La₂BiO₅ (P2₁/c, monoclinic) was studied in r²SCAN, where its average atomic basin volume of lanthanum from Bader analysis equals 18.6 Å^3, its average atomic basin volume of bismuth from Bader analysis equals 17.4 Å^3 and its average atomic basin volume of oxygen from Bader analysis equals 14.8 Å^3.
Au6Ga2Al (C2/m) was studied in r²SCAN, where its average atomic basin volume of gold from Bader analysis equals 21.2 Å^3, its average atomic basin volume of gallium from Bader analysis equals 13.3 Å^3 and its average atomic basin volume of aluminum from Bader analysis equals 6.8 Å^3.
Within r²SCAN, Ti₂Ir₂GaAl (P-6m2, hexagonal) is found to have an average atomic basin volume of titanium from Bader analysis of 10.0 Å^3, an average atomic basin volume of iridium from Bader analysis of 25.0 Å^3, an average atomic basin volume of gallium from Bader analysis of 12.4 Å^3 and an average atomic basin volume of aluminum from Bader analysis of 6.3 Å^3.
YRh₆Ge₄ (P-6m2, hexagonal) was studied in r²SCAN, where its average atomic basin volume of yttrium from Bader analysis equals 14.8 Å^3, its average atomic basin volume of rhodium from Bader analysis equals 16.8 Å^3 and its average atomic basin volume of germanium from Bader analysis equals 13.4 Å^3.
Within r²SCAN+rVV10, CaIn₂SnBr₆ (R3, rhombohedral) is found to have an average atomic basin volume of calcium from Bader analysis of 13.8 Å^3, an average atomic basin volume of indium from Bader analysis of 34.6 Å^3, an average atomic basin volume of tin from Bader analysis of 23.6 Å^3 and an average atomic basin volume of bromine from Bader analysis of 40.4 Å^3.
CeMoO₄Cl (Pc, monoclinic) was studied in r²SCAN+U, where its average atomic basin volume of cerium from Bader analysis equals 17.7 Å^3, its average atomic basin volume of molybdenum from Bader analysis equals 9.8 Å^3, its average atomic basin volume of oxygen from Bader analysis equals 14.0 Å^3 and its average atomic basin volume of chlorine from Bader analysis equals 27.3 Å^3.
KNaCoO₃ (C2/c, monoclinic) was studied in r²SCAN+U, where its average atomic basin volume of potassium from Bader analysis equals 18.1 Å^3, its average atomic basin volume of sodium from Bader analysis equals 8.2 Å^3, its average atomic basin volume of cobalt from Bader analysis equals 8.3 Å^3 and its average atomic basin volume of oxygen from Bader analysis equals 15.1 Å^3.
Within r²SCAN, K₂Al₂Sb₂O₇ (P-3m1, trigonal) is found to have an average atomic basin volume of potassium from Bader analysis of 19.7 Å^3, an average atomic basin volume of aluminum from Bader analysis of 3.5 Å^3, an average atomic basin volume of antimony from Bader analysis of 25.3 Å^3 and an average atomic basin volume of oxygen from Bader analysis of 17.9 Å^3.
Cs₃TlMg₂I₈ (P-3m1, trigonal) was studied in r²SCAN+rVV10, where its average atomic basin volume of cesium from Bader analysis equals 45.0 Å^3, its average atomic basin volume of thallium from Bader analysis equals 30.8 Å^3, its average atomic basin volume of magnesium from Bader analysis equals 7.0 Å^3 and its average atomic basin volume of iodine from Bader analysis equals 61.2 Å^3.
B-type gadolinia was studied in r²SCAN, where its average atomic basin volume of gadolinium from Bader analysis equals 14.6 Å^3 and its average atomic basin volume of oxygen from Bader analysis equals 14.3 Å^3.
CaZnSnO₄ (Imma, orthorhombic) was studied in r²SCAN, where its average atomic basin volume of calcium from Bader analysis equals 13.5 Å^3, its average atomic basin volume of zinc from Bader analysis equals 9.7 Å^3, its average atomic basin volume of tin from Bader analysis equals 10.2 Å^3 and its average atomic basin volume of oxygen from Bader analysis equals 14.8 Å^3.
Within r²SCAN, La₂Ni₄RhGe₃ (P-4m2, tetragonal) is found to have an average atomic basin volume of lanthanum from Bader analysis of 20.3 Å^3, an average atomic basin volume of nickel from Bader analysis of 14.3 Å^3, an average atomic basin volume of rhodium from Bader analysis of 18.6 Å^3 and an average atomic basin volume of germanium from Bader analysis of 17.8 Å^3.
Ca5Mg2Ga2 (Cmce) was studied in r²SCAN, where its average atomic basin volume of calcium from Bader analysis equals 18.0 Å^3, its average atomic basin volume of magnesium from Bader analysis equals 52.8 Å^3 and its average atomic basin volume of gallium from Bader analysis equals 42.0 Å^3.
Within r²SCAN, luzonite Cu₃AsS₄ is found to have an average atomic basin volume of copper from Bader analysis of 13.4 Å^3, an average atomic basin volume of arsenic from Bader analysis of 15.7 Å^3 and an average atomic basin volume of sulfur from Bader analysis of 22.3 Å^3.
Within r²SCAN, DyMo₆S₈ Chevrel phase is found to have an average atomic basin volume of dysprosium from Bader analysis of 16.6 Å^3, an average atomic basin volume of molybdenum from Bader analysis of 13.2 Å^3 and an average atomic basin volume of sulfur from Bader analysis of 22.1 Å^3.
Hf₂MnGe₂ (C2/m, monoclinic) was studied in r²SCAN, where its average atomic basin volume of hafnium from Bader analysis equals 15.7 Å^3, its average atomic basin volume of manganese from Bader analysis equals 13.6 Å^3 and its average atomic basin volume of germanium from Bader analysis equals 20.5 Å^3.
Within r²SCAN, YMg₁₄Cu (P-6m2, hexagonal) is found to have an average atomic basin volume of yttrium from Bader analysis of 23.2 Å^3, an average atomic basin volume of magnesium from Bader analysis of 18.6 Å^3 and an average atomic basin volume of copper from Bader analysis of 38.0 Å^3.
Within r²SCAN+rVV10, Y8NiTe4Se3 (R-3m) is found to have an average atomic basin volume of yttrium from Bader analysis of 16.7 Å^3, an average atomic basin volume of nickel from Bader analysis of 31.4 Å^3, an average atomic basin volume of tellurium from Bader analysis of 40.0 Å^3 and an average atomic basin volume of selenium from Bader analysis of 32.4 Å^3.
ScZrCu₂Sn₂ (P3m1, trigonal) was studied in r²SCAN, where its average atomic basin volume of scandium from Bader analysis equals 11.9 Å^3, its average atomic basin volume of zirconium from Bader analysis equals 16.3 Å^3, its average atomic basin volume of copper from Bader analysis equals 16.8 Å^3 and its average atomic basin volume of tin from Bader analysis equals 25.8 Å^3.
Ti₃FeRu₄ (P4/mmm, tetragonal) was studied in r²SCAN, where its average atomic basin volume of titanium from Bader analysis equals 9.0 Å^3, its average atomic basin volume of iron from Bader analysis equals 10.8 Å^3 and its average atomic basin volume of ruthenium from Bader analysis equals 18.8 Å^3.
ScMgCu₄Zn₂ (P4/mmm, tetragonal) was studied in r²SCAN, where its average atomic basin volume of scandium from Bader analysis equals 10.3 Å^3, its average atomic basin volume of magnesium from Bader analysis equals 5.4 Å^3, its average atomic basin volume of copper from Bader analysis equals 16.6 Å^3 and its average atomic basin volume of zinc from Bader analysis equals 15.0 Å^3.
Cu₃ZrTe₄ (P-43m, cubic) was studied in r²SCAN+rVV10, where its average atomic basin volume of copper from Bader analysis equals 16.7 Å^3, its average atomic basin volume of zirconium from Bader analysis equals 15.0 Å^3 and its average atomic basin volume of tellurium from Bader analysis equals 35.9 Å^3.
Within r²SCAN, Ca₂PdCuSb₂ (P-6m2, hexagonal) is found to have an average atomic basin volume of calcium from Bader analysis of 14.7 Å^3, an average atomic basin volume of palladium from Bader analysis of 25.8 Å^3, an average atomic basin volume of copper from Bader analysis of 20.1 Å^3 and an average atomic basin volume of antimony from Bader analysis of 35.1 Å^3.
Within r²SCAN, Y₂Pt₉In (P4/mmm, tetragonal) is found to have an average atomic basin volume of yttrium from Bader analysis of 12.1 Å^3, an average atomic basin volume of platinum from Bader analysis of 18.4 Å^3 and an average atomic basin volume of indium from Bader analysis of 12.9 Å^3.
Within r²SCAN, TmMgSn (I4/mmm, tetragonal) is found to have an average atomic basin volume of thulium from Bader analysis of 18.7 Å^3, an average atomic basin volume of magnesium from Bader analysis of 9.8 Å^3 and an average atomic basin volume of tin from Bader analysis of 44.9 Å^3.
Within r²SCAN+rVV10, HgC₃NH₄Cl₂ (P-1, triclinic) is found to have an average atomic basin volume of nitrogen from Bader analysis of 14.1 Å^3, an average atomic basin volume of hydrogen from Bader analysis of 6.2 Å^3, an average atomic basin volume of mercury from Bader analysis of 21.2 Å^3, an average atomic basin volume of carbon from Bader analysis of 9.4 Å^3 and an average atomic basin volume of chlorine from Bader analysis of 30.1 Å^3.
Within r²SCAN+U+rVV10, Ca₃VI₈ (R-3m, rhombohedral) is found to have an average atomic basin volume of calcium from Bader analysis of 14.4 Å^3, an average atomic basin volume of vanadium from Bader analysis of 14.0 Å^3 and an average atomic basin volume of iodine from Bader analysis of 50.0 Å^3.
Within r²SCAN, Er₂Pd₂In (P4/mbm, tetragonal) is found to have an average atomic basin volume of erbium from Bader analysis of 15.9 Å^3, an average atomic basin volume of palladium from Bader analysis of 23.9 Å^3 and an average atomic basin volume of indium from Bader analysis of 26.6 Å^3.
Within r²SCAN, Sc₃MgC₄ (Immm, orthorhombic) is found to have an average atomic basin volume of scandium from Bader analysis of 10.3 Å^3, an average atomic basin volume of magnesium from Bader analysis of 5.2 Å^3 and an average atomic basin volume of carbon from Bader analysis of 14.5 Å^3.
Within r²SCAN, Ni₈Sn₂Ge (Immm, orthorhombic) is found to have an average atomic basin volume of nickel from Bader analysis of 12.1 Å^3, an average atomic basin volume of tin from Bader analysis of 15.7 Å^3 and an average atomic basin volume of germanium from Bader analysis of 13.1 Å^3.
Li₃Tl₃CaI₈ (R-3m, rhombohedral) was studied in r²SCAN+rVV10, where its average atomic basin volume of lithium from Bader analysis equals 4.3 Å^3, its average atomic basin volume of thallium from Bader analysis equals 33.1 Å^3, its average atomic basin volume of calcium from Bader analysis equals 14.6 Å^3 and its average atomic basin volume of iodine from Bader analysis equals 50.3 Å^3.
BaY2MnS5 (I4/mcm) was studied in r²SCAN, where its average atomic basin volume of barium from Bader analysis equals 25.8 Å^3, its average atomic basin volume of yttrium from Bader analysis equals 14.4 Å^3, its average atomic basin volume of manganese from Bader analysis equals 12.7 Å^3 and its average atomic basin volume of sulfur from Bader analysis equals 27.2 Å^3.